First-principles data

At the PBEsol, on the structure from r²SCAN+U level, MnNaCl4 (R-3) shows a clamped-ion dielectric permittivity within GGA-PBEsol of 4.27.
At the PBEsol, on the structure from r²SCAN+D4 level, arsenic trichloride (P2_12_12_1) shows a clamped-ion dielectric permittivity within GGA-PBEsol of 3.18.
According to PBEsol, on the structure from r²SCAN+U, CrTlCl3 (C2/c) has a clamped-ion dielectric permittivity within GGA-PBEsol of 4.78.
At the PBEsol, on the structure from r²SCAN+rVV10 level, Ra7SrO8 (P4/mmm) shows a clamped-ion dielectric permittivity within GGA-PBEsol of 4.36.
At the PBEsol, on the structure from r²SCAN level, Ba4GeSiO4 (Pmn2_1) shows a clamped-ion dielectric permittivity within GGA-PBEsol of 8.74.